## Tl4Pd8PtNi3 (space group I4/mmm)
DFT (PBEsol) results
near-Fermi-level density of states (DOS, window half-width ≈ 0.4 eV): 1.026 states/eV per atom
spin polarization around the Fermi energy: -28.80 %
largest single-site spin moment (m_max): 0.500 Bohr magnetons
mixing enthalpy with respect to P4/mmm PtPd2Tl and P4/mmm NiPd2Tl: 3.336 meV atom⁻¹

## YPt5As (space group P4/mmm)
HSE06 hybrid DFT results
near-Fermi-level density of states (DOS, window half-width ≈ 0.4 eV): 0.181 states/eV per atom

## AlWTa2 (space group P4/mmm), Ta_W⁰ defect, 32-atom simulation cell
HSE12s results
near-Fermi-level density of states (DOS, window half-width ≈ 0.4 eV): 0.447 states/eV per atom

## AlCu3S4 (space group I-42m), Al_Cu⁰ defect (site 1 of 2), 40-atom simulation cell
optB88-vdW results
near-Fermi-level density of states (DOS, window half-width ≈ 0.4 eV): 0.561 states/eV per atom

## NiNbHfSi2 (space group C2/m), V_Hf⁰ defect, 30-atom simulation cell
OFR2 results
near-Fermi-level density of states (DOS, window half-width ≈ 0.4 eV): 0.503 states/eV per atom

## MoW6Nb (space group P4/mmm), Sc_Nb defect, 1/4 substitution
HISS results
near-Fermi-level density of states (DOS, window half-width ≈ 0.4 eV): 0.289 states/eV per atom

## Cu4Hf3Si4 (space group C2/m), Ga_Si defect (3-fold site), 1/12 substitution
r2SCAN meta-GGA results
near-Fermi-level density of states (DOS, window half-width ≈ 0.4 eV): 0.357 states/eV per atom

## NbS (space group P3m1), Ga_Nb defect, 1/18 substitution
r2SCAN meta-GGA results
near-Fermi-level density of states (DOS, window half-width ≈ 0.4 eV): 0.589 states/eV per atom

## InB4Sb5 (space group Cm), Ge_B defect (site 2 of 2), 1/12 substitution
optB88-vdW results
near-Fermi-level density of states (DOS, window half-width ≈ 0.4 eV): 0.154 states/eV per atom

## Cu4Sc3Y (space group P4/mmm)
DFT-LDA results
near-Fermi-level density of states (DOS, window half-width ≈ 0.4 eV): 0.852 states/eV per atom

## Sn4Ga2In5 (space group C2/m), V_Ga⁰ defect, 33-atom simulation cell
DFT-LDA results
near-Fermi-level density of states (DOS, window half-width ≈ 0.4 eV): 0.480 states/eV per atom

## AlPt9Ta2 (space group P4/mmm), V_Ta⁰ defect, 24-atom simulation cell
v2-sregTM results
near-Fermi-level density of states (DOS, window half-width ≈ 0.4 eV): 0.458 states/eV per atom

## Zr2Be17 (space group R-3m), V_Zr⁰ defect, 38-atom simulation cell
HSE06 hybrid DFT results
near-Fermi-level density of states (DOS, window half-width ≈ 0.4 eV): 0.143 states/eV per atom

## Hf4TaSe10 (space group P-1), La substituting for Hf (site 1 of 2), 1 in 8
HSEsol results
near-Fermi-level density of states (DOS, window half-width ≈ 0.4 eV): 0.178 states/eV per atom

## Ti5Se4 (space group I4/m), Hf substituting for Ti (7-fold site), 1 in 15
r2SCAN+D3(BJ)+SOC results
near-Fermi-level density of states (DOS, window half-width ≈ 0.4 eV): 0.733 states/eV per atom

## RuNi3InSi7 (space group Amm2), middle pair
DFT (PBEsol) results
near-Fermi-level density of states (DOS, window half-width ≈ 0.4 eV): 0.287 states/eV per atom
energy change ΔE on forming the pair from isolated defects: -0.097 eV